First-principles data

NbTi3Si8 (Pmm2, No. 25), [100] axis strained uniaxially by -2% | PBEsol | a-axis length 3.449 Å | b lattice parameter 3.595 Å | c 13.51 Å | ρ 4.572 g/cm3 | avg. NN distance rNN 2.487 Å | shortest bond length from Si to its first coordination sphere 2.396 Å
HfRuCoNi (F-43m, No. 216) | LDA (VWN) | calculated VBM–CBM gap 0.00 eV
InAlS3 (P63/mmc, No. 194), under uniaxial strain of +1% in the [11-20] direction, other dimensions fixed | SevenNet-l3i5 (machine-learned potential) | E(ε) − E(0) 0.732 meV/atom | tension-positive uniaxial stress 1.094 GPa
IrCoAl2 (P4/mmm, No. 123) | PBE | ρ 9.963 g/cm3 | avg. NN distance rNN 2.522 Å | a-axis length 2.950 Å | c 5.843 Å | average distance from the Ir site to its 8 nearest neighbors 2.598 Å
3R-CaSi2 (R-3m) | PBEsol | DOS within ~0.2 eV of EF 0.250 states/eV per atom | Fermi-surface average of vF 4.101 10⁵ m/s | isotropically averaged Drude plasma energy 2.428 eV | unscreened plasma energy in the basal plane 2.146 eV | bare c-axis plasma frequency ωp,c 2.909 eV | directionally averaged resistivity–mean free path product 37.67 10⁻¹⁶ Ω m²
Ta3V8W (R3m), +1.2% biaxial strain in the (0001) plane | PBE | average volume per atom 15.1 Å3/atom
SnSi2O6 (C2, No. 5) | GW (G0W0@PBE) | calculated lowest direct bandgap 6.432 eV
LaCu3S3 (R-3, No. 148) | LDA (remark: doubtful) | directional harmonic mean hole mass ⟨1/mh*⟩⁻¹ 0.429 m_0
ordered K0.5Na0.5LiSe (P4mm, No. 99), biaxially strained by +2% in the (001) plane | PBE | average volume per atom 23.2 Å3/atom
sodium hydride (Fm-3m, No. 225), [001] axis strained uniaxially by -1.2% | LDA | E(ε) − E(0) 0.307 meV/atom | tension-positive uniaxial stress -0.654 GPa
PdNi3In2 (P-6m2, No. 187) | RPBE | DOS within ~0.2 eV of EF 0.943 states/eV per atom
ordered Al0.5Ga0.5F3 (R-3, No. 148) | PBE | average volume per atom 12.0 Å3/atom